Formula, Case, Method, Remark, Result
subsurface interstitial Si under the Al-terminated Al3Ti(110) surface, "1.4 Si atoms/nm², most stable site 2.15 to 5 Å deep", RPBE on rescaled rev-vdW-DF2 geometries, "the same calculation in rev-vdW-DF2 missed its lab check on pure metals; metastable, as a structure with a displaced host atom lies over 1 eV lower", "absorption energy (Si taken from solid Si, negative if exothermic) 1.37 eV"
interstitial H impurity in the subsurface of Ru(101̄5) (stepped), "1.0 H atoms/nm², most stable site 2.15 to 4.3 Å deep", r²SCAN+rVV10 on rescaled rev-vdW-DF2 geometries, -, absorption energy of H relative to ½ H₂(g) (negative = exothermic) 0.30 eV